In experiments on AgInSe2 (chalcopyrite, I-42d), the bulk modulus is 42 GPa. PET-OMat-S (machine-learned potential) gives orthorhombic AgInSe2 (Pmn21, no. 31) a compression modulus of 41 GPa.
PET-OMat-S (machine-learned potential) predicts that tetragonal AlCu2InV2 (P4mm, no. 99) (1 + 1 superlattice) has a compression modulus of 126 GPa.
PET-OMat-S (machine-learned potential) gives BaSrSb4 (P-1) (2 + 2 superlattice) an arithmetic mean of the Voigt and Reuss shear moduli of 15.38 GPa, a Hill-averaged Young's modulus of 39.09 GPa, a ν (Hill average) of 0.271, a polycrystalline longitudinal sound velocity of 2.929 km/s, a transverse sound velocity vt of the polycrystalline aggregate of 1.642 km/s and a ΘD (elastic) of 167.1 K.
PET-OMat-S (machine-learned potential) predicts that tetragonal FeMoPt2 (P4/mmm, no. 123) has an average volume per atom of 14.7 Å^3/atom.
N12-SX predicts that tetragonal AuC2Rb (P4/mmm, no. 123) has a median optical transition energy of 6.066 eV.
EAM (force field) gives orthorhombic Co4NiPdZr4 (Pmmn, no. 59) (2 + 2 superlattice) a compression modulus of 153 GPa.
r²SCAN predicts that trigonal BiCdSbZn2 (P-3m1, no. 164) (2 + 2 superlattice) has a ρ_calc of 7.606 g/cm^3, a ⟨dNN⟩ of 2.811 Å, an a of 4.360 Å, a cell length c of 15.22 Å, an average distance from Bi to its 7 nearest neighbors of 2.956 Å and an average distance from Sb to its 7 nearest neighbors of 2.888 Å.
PBEsol gives Cu4Sn2BiSb (P-6m2) (2 + 2 superlattice) an E_f of -0.02 eV atom⁻¹.
HSE06 predicts that monoclinic AlGaMgSe4 (P2, no. 3) (2 + 2 superlattice) has a computed energy gap of 2.60 eV.
PET-OMat-S (machine-learned potential) gives orthorhombic Al4AsAu3BaSr (Pmm2, no. 25) (1 + 1 superlattice) a largest normal-mode wavenumber at the simulation cell's Brillouin-zone center of 286.0 cm^-1.
TM predicts that tetragonal CdCrHf2 (P4/mmm, no. 123) (remark: doubtful: it includes the strain energy of another functional's geometry) has an E_f of 0.03 eV atom⁻¹.
WC predicts that rhombohedral PtV4 (R-3m, no. 166) has a D(E) averaged from about 0.4 eV below to about 0.4 eV above EF of 1.123 states/eV per atom.
PBEsol predicts that AuAlSn (Pmmn) (2 + 2 superlattice) has a D(E) averaged from about 0.4 eV below to about 0.4 eV above EF of 0.316 states/eV per atom.
HSE06 predicts that tetragonal CdHgSe2 (I-42d, no. 122) has a ρ_calc of 6.672 g/cm^3, a ⟨dNN⟩ of 2.667 Å, an a of 6.160 Å, a cell length c of 12.36 Å and an average distance from Hg to its 4 nearest neighbors of 2.677 Å.
r²SCAN predicts that orthorhombic Cu2In2PdPtZr2 (Pmmm, no. 47) (2 + 2 superlattice) has a ρ_calc of 10.10 g/cm^3, a ⟨dNN⟩ of 2.802 Å, an a of 4.552 Å, a lattice parameter b of 4.552 Å, a cell length c of 13.35 Å and an average distance from Pd to its 8 nearest neighbors of 2.816 Å.
r²SCAN gives KNaIn2As2 (Cm) (1 + 1 superlattice) a hole effective mass mh* harmonically averaged over directions of 0.629 m_0.